Compound, Symmetry, System, Theory, Remark, Result
Ru(acac)(CO)2 adsorbed on Al/Ru-terminated RuAl(110), -, acac: acetylacetonate, r2SCAN+rVV10//rev-vdW-DF2, the same calculation in rev-vdW-DF2 missed its lab check; the slab's lower magnetic state isn't used, "ΔE_f [Ru(s), CH₄(g), H₂O(g), H₂(g) reference] 7.22 eV"
H adsorbed on the Al/Ir-terminated (110) surface of IrAl with 4.9 preadsorbed I atoms per nm², -, 1.02 nm² surface supercell, optB88-vdW//rev-vdW-DF2, the same calculation in rev-vdW-DF2 missed its lab check on clean surfaces, formation energy relative to H₂(g) -0.32 eV; shift in adsorption energy vs. the clean surface (positive if weaker) 0.25 eV
Al vacancy near the interface of Al₀.₂₅Ga₀.₇₅N strained in-plane to the GaN(0001) lattice, -, "4.2 Å into the Al0.25Ga0.75N from interface 1, the Ga face, (0001), of GaN against Al0.25Ga0.75N, at a site bonded to 4 N, Fermi level at the VBM of GaN, against fcc Al", HISS, one site in one model; a broken-symmetry spin state; a hybrid's energy for a metal is a doubtful reference; not checked against measurements, "formation energy, charge state +1 8.60 eV"
COOH/Ir(211) (methylcyclopentadienyl precoverage 1.6 nm⁻²), -, 1.82 nm² surface supercell, optB88-vdW//rev-vdW-DF2, the same calculation in rev-vdW-DF2 missed its lab check on clean surfaces, E_f [H₂O(g)/CH₄(g)/H₂(g) reference] 0.53 eV
CH₂OH adsorbate on Rh(111) precovered with acetylacetonate (acac) at an areal density of 1.3 nm⁻², -, "1.57 nm² cell, acac: acetylacetonate", RPBE//rev-vdW-DF2, the same calculation in rev-vdW-DF2 missed its lab check on clean surfaces, E_f [CH₄(g)/H₂O(g)/H₂(g) reference] 1.77 eV
SiH₃SiHSiH₃* on Mo₃Si(110) (Si-terminated) with 7.4 Br per nm² pre-adsorbed, -, 1.35 nm² surface supercell, RPBE//rev-vdW-DF2, "the same calculation in rev-vdW-DF2 missed its lab check on clean surfaces; the layer rearranges into a higher form than its reference, and a lower one may exist", formation energy with SiH₄(g) and H₂(g) as reference states 2.34 eV
atomic H adsorbed on Al/Co-terminated CoAl(110) precovered with 3.3 PF₃ per nm², -, 0.91 nm² surface supercell, optB88-vdW//rev-vdW-DF2, the same calculation in rev-vdW-DF2 missed its lab check on clean surfaces, formation energy relative to H₂(g) -0.69 eV; shift in adsorption energy vs. the clean surface (positive if weaker) -0.01 eV
In vacancy near the interface of In₀.₅Ga₀.₅As strained in-plane to the InP(001) lattice, -, "2.2 Å into the In0.5Ga0.5As from interface 1, at a site bonded to 4 As, Fermi level at the VBM of In0.5Ga0.5As, against tetragonal In", DFT-HSE06, one site in one model; the defect moves or rebonds away from this site; not converged with the cell's size; a hybrid's energy for a metal is a doubtful reference; not checked against measurements, "formation energy, charge state 0 3.34 eV"
interstitial O in amorphous In-Ga-Zn oxide (In:Ga:Zn = 1:2:1), -, "at a site where it rests at charge 0 as a peroxide ion, with O bonded to In at 2.11 Å, In at 2.21 Å, and O bonded to Zn at 2.03 Å, Zn at 2.21 Å, In at 2.25 Å, Fermi level at the conduction band minimum, against ½O2", DFT-HSE06, "a learned potential made the glass; not checked against measurements, and a related check on crystals missed; a single hole may be bound too weakly; one site in one model", formation energy of the defect in the -1 charge state 0.46 eV
interstitially incorporated H close to where an amorphous Al₂O₃ film meets a single layer of MoS₂, -, "1.0 Å into the amorphous Al2O3 from interface 1, bonded to 1 O at charge +1, bonded to 1 S at charge -1, Fermi level at the VBM of monolayer MoS2, against H2 molecules", r2SCAN+rVV10, one site in one model; its depth differs with its charge; not checked against measurements, "formation energy, charge state -1 3.02 eV"
hexagonal niobium disilicide, P6₂22, neutral point defect V_Nb, RPBE on r2SCAN geometries, not checked against measurements, defect formation energy with the Nb chemical potential set to bulk Nb 3.58 eV
HCOO adsorbed on Mo(110) already carrying 1.8 CH₂CHCHCH₂ adsorbates per square nanometre, -, 1.12 nm² surface supercell, optB88-vdW//rev-vdW-DF2, the same calculation in rev-vdW-DF2 missed its lab check on clean surfaces; the layer has a lower arrangement that the search missed, E_f [H₂O(g)/CH₄(g)/H₂(g) reference] -0.38 eV; shift in adsorption energy vs. the clean surface (positive if weaker) -0.12 eV
interstitial H near the interface of pseudomorphic Si on Si0.75Ge0.25(001), -, "6.8 Å into the Si from interface 1, bonded to 2 Si at charge +1, bonded to 1 Si at charge -1, Fermi level at the VBM of Si0.75Ge0.25, against H2 molecules", DFT-HSE06, one site in one model; its depth differs with its charge; not checked against measurements, "formation energy, charge state +1 1.04 eV"
O interstitial defect in the vicinity of the orthorhombic Hf₀.₅Zr₀.₅O₂(100)/a-SiO₂ interface, -, "0.8 Å into the amorphous SiO2 from interface 2, bonded to 1 O + 1 Si at charge +2, bonded to 1 Hf + 2 Si at charge -2, Fermi level at the VBM of orthorhombic Hf0.5Zr0.5O2, against O2 molecules", DFT-HSE06, one site in one model; includes a wider rearrangement of the stack; its rebonding leaves an atom further out short of a bond; not checked against measurements, "formation energy, charge state +2 -2.25 eV"
interstitially incorporated H close to where an amorphous SiO₂ film meets a single layer of MoS₂, -, "0.4 Å into the monolayer MoS2 from interface 2, bonded to 1 O at charge +1, bonded to 1 S at charge -1, Fermi level at the VBM of monolayer MoS2, against H2 molecules", HISS, one site in one model; not checked against measurements, "formation energy, charge state +1 -0.70 eV; formation energy, charge state 0 1.37 eV; formation energy, charge state -1 3.37 eV"
interstitial F in a non-crystalline In-Ga-Zn mixed oxide (In:Ga:Zn = 1:4:1 by moles of metal), -, "site where it relaxes to a fluoride ion in charge state -1, F coordinated to two Ga atoms at 1.84 and 2.19 Å, E_F at the CBM, relative to ½F₂", HSE06 (relaxed in HSE06), a learned potential made the glass; not checked against measurements; one site in one model; includes a lasting rearrangement of the glass, formation energy of the defect in the -1 charge state -3.28 eV
Hf(NH₂)Br₄ on Hf/N-terminated HfN(100), -, -, optB88-vdW//rev-vdW-DF2, the same calculation in rev-vdW-DF2 missed its lab check, "ΔE_f [Hf(s), HBr(g), NH₃(g), H₂(g) reference] -11.79 eV"
molecule of O₂ occupying an interstice in an amorphous oxide of Ga and Zn in the atomic ratio 2:1, -, "mean for sites next to voids, Fermi energy at the conduction band edge, with respect to gaseous O₂", DFT-r2SCAN, "a learned potential made the glass; not checked against measurements, and a related check on crystals missed; without dispersion", formation energy of the defect in the 0 charge state 0.31 eV; formation energy of the defect in the -1 charge state -0.41 eV; formation energy of the defect in the -2 charge state -1.04 eV
Al vacancy near the interface of Al₀.₅Ga₀.₅N strained in-plane to the GaN(0001) lattice, -, "1.0 Å into the Al0.5Ga0.5N from interface 2, the N face, (000-1), of GaN against Al0.5Ga0.5N, at a site bonded to 4 N, Fermi level at the VBM of GaN, against fcc Al", HISS, one site in one model; the defect moves or rebonds away from this site; a hybrid's energy for a metal is a doubtful reference; not checked against measurements, "formation energy, charge state +2 8.35 eV"
interface-adjacent O vacancy for o-HfO₂(100) on a-SiO₂, -, "4.4 Å into the amorphous SiO2 from interface 1, at a site bonded to 2 Si, Fermi level at the VBM of orthorhombic HfO2, against O2 molecules", DFT-r2SCAN, one site in one model; not checked against measurements, "formation energy, charge state +1 2.65 eV; formation energy, charge state 0 6.10 eV"
interstitial H near the HfO₂/In-terminated InAs(001) interface, -, "1.3 Å into the InAs from interface 1, the upper cation-terminated (001) face of InAs against HfO2, bonded to 1 O at charge +1, bonded to 1 O at charge -1, Fermi level at the VBM of InAs, against H2 molecules", HISS, one site in one model; its depth differs with its charge; not checked against measurements, "formation energy, charge state +1 -1.45 eV"
an O vacancy holding one H in amorphous In-Hf-Zn oxide (In:Hf:Zn = 3:1:2), -, "mean over sites, Fermi level at the conduction band minimum, against ½O2 and ½H2", HISS, "a learned potential made the glass; not checked against measurements; some of its traps are shallow in r2SCAN, and may ionise in a larger cell; at some sites another trap is over 1 eV lower", formation energy of the defect in the -1 charge state 4.40 eV
C on Si's site near the interface of SiO2 on Si0.75Ge0.25(001) strained to Si, -, "1.1 Å into the amorphous SiO2 from interface 1, at a site bonded to 4 O, Fermi level at the VBM of Si0.75Ge0.25, against graphite and Si", HISS, one site in one model; not checked against measurements, "formation energy, charge state 0 7.63 eV"
SiHCl₂* on TaSi₂(101̄2) (Si-terminated) with 9.2 Cl per nm² pre-adsorbed, -, 1.53 nm² surface supercell, rev-vdW-DF2, "this method missed its lab check on clean surfaces; the surface itself rearranges; the layer rearranges into a higher form than its reference, and a lower one may exist; an adsorbed state may be short-lived; the layer has a lower arrangement that the search missed; may include a further rebuilding of the surface; the layer is metastable", E_f [HCl(g)/SiH₄(g)/H₂(g) reference] -1.00 eV; shift in adsorption energy vs. the clean surface (positive if weaker) 1.46 eV
interstitial oxygen in amorphous Ga₂O₃, -, "site hosting a peroxo group at defect charge 0, each O bound to two Ga (1.95, 1.97 Å for one and 1.91, 2.03 Å for the other), Fermi level at the bottom of the conduction band, with respect to 1/2 O₂", HSE06 (relaxed in HSE06), "a learned potential made the glass; not checked against measurements, and a related check on crystals missed; one site in one model; includes a lasting rearrangement of the glass", formation energy of the defect in the -2 charge state -2.40 eV
near-interfacial N_i defect in an a-Al₂O₃/a-InGaZn₄O₇ stack, -, "1.7 Å into the amorphous InGaZn4O7 from interface 1, bonded to 1 Al + 2 O at charge +3, bonded to 1 O + 3 Zn at charge -1, Fermi level at the VBM of amorphous InGaZn4O7, against N2 molecules", HISS, one site in one model; not checked against measurements, "formation energy, charge state 0 3.82 eV; formation energy, charge state -1 7.10 eV"
CH2 adsorbed on Si-terminated IrSi(011) (axes b < a < c) precovered with 8.9 CH3 per nm², -, 1.57 nm² surface supercell, optB88-vdW//rev-vdW-DF2, the same calculation in rev-vdW-DF2 missed its lab check on clean surfaces; the layer has a lower arrangement that the search missed, formation energy with CH₄(g) and H₂(g) as reference states 1.13 eV; shift in adsorption energy vs. the clean surface (positive if weaker) 0.31 eV
CHOH adsorbed at Ru(0001) with 3.1 nm⁻² of pre-adsorbed Me-amd, -, "1.59 nm² cell, Me-amd: N,N'-dimethylacetamidinate", r2SCAN+rVV10//rev-vdW-DF2, the same calculation in rev-vdW-DF2 missed its lab check on clean surfaces; an adsorbed state may be short-lived, E_f [CH₄(g)/H₂O(g)/H₂(g) reference] 1.45 eV
CCHCH₂CHCCHC adsorbed on the Pt(111) surface, -, -, rev-vdW-DF2, this method missed its lab check, formation energy with CH₄(g) and H₂(g) as reference states 6.94 eV
AlH(CH₃)₂Cl* on Al-terminated NiAl(100), -, -, rev-vdW-DF2, "this method missed its lab check; a bond is so stretched that an adsorbate may be little more than its pieces; some starts fell apart, so it may be short-lived", "ΔE_f [Al(s), CH₄(g), HCl(g), H₂(g) reference] -2.26 eV"
Cu(dmap) adsorbed on Al/Cu-terminated η2-CuAl(001) (axes b < c < a), -, dmap: 1-dimethylamino-2-propoxide, optB88-vdW//rev-vdW-DF2, the same calculation in rev-vdW-DF2 missed its lab check, "E_form (ref. Cu(s), CH₄(g), H₂O(g), NH₃(g), H₂(g)) 2.44 eV"
cyclo[C(CH₃)(SiI₂)CHCHCHCH] ring on Si-terminated ZrSi₂(021) with lattice constants c < a < b, -, -, r2SCAN+rVV10//rev-vdW-DF2, "the same calculation in rev-vdW-DF2 missed its lab check; some starts fell apart, so it may be short-lived", "formation energy referenced to gas-phase CH₄, SiH₄, HI and H₂ 4.33 eV"